DFT results

r2SCAN run on Si dangling bond (backed by two Si and one O) with added S near the interface of SiO2 on Si0.75Ge0.25(001) strained to Si, 0.8 Å into the Si0.75Ge0.25 from interface 2 (remark: one site in one model; shallow levels aren't counted; a lower structure may be missing; the passivant also bonds to other atoms) finished: stable charge with the Fermi level at the VBM of Si0.75Ge0.25 = 1 e, stable charge with the Fermi level at the CBM of Si0.75Ge0.25 = -1 e
TASK run on Se on Si's site near the interface of pseudomorphic Si0.75Ge0.25 on Si(001), 2.0 Å into the Si from interface 1, at a site bonded to 4 Si (remark: one site in one model; shallow levels aren't counted) finished: stable charge with the Fermi level at the VBM of Si0.75Ge0.25 = 2 e, stable charge with the Fermi level at the CBM of Si0.75Ge0.25 = 0.00 e